First-principles data

Compound, Symmetry, Case, Method, D(E) averaged from about 0.4 eV below to about 0.4 eV above EF [states/eV per atom]
MoNbS2Se2, P-6m2, -, vdW-DF-cx, 0.403
ThRhAl, P-62m, -, r²SCAN, 0.613
Ti3NbN4, R-3m, "W on the Nb site (WNb), substitution level 1/4", GGA-PBE, 0.404
diniobium carbide (Nb2C), P-3m1, "neutral Nb-site vacancy (VNb), 27-atom supercell", revPBE, 0.552